First-principles data

- near-interface oxygen vacancy at SiO$_2$/4H-SiC(1$\bar{1}$00), 2-coordinated site (all Si) in amorphous SiO$_2$, 1.2 Å away from interface 2: HISS (remark: one site in one model; a metastable level in HSE06; the defect moves or rebonds away from this site; the same calculation in HSE06 missed its lab check) 0/-1 CTL referenced to the 4H-SiC VBM 2.88 eV, -1/-2 CTL referenced to the 4H-SiC VBM 2.87 eV